tetragonal Li7O2Cl3 (I4/mmm), at 1.5 GPa by GGA-PBEsol (remark: without LO-TO splitting) → highest phonon wavenumber at q = 0 (without LO–TO splitting) 615 cm^-1
cubic IrCu3 (Pm-3m) by HSE → polycrystalline Poisson's ratio ν (Hill average) 0.380, polycrystalline longitudinal sound velocity 4.461 km/s, shear sound speed (polycrystalline) 1.966 km/s, θ_D from the mean sound velocity 285.2 K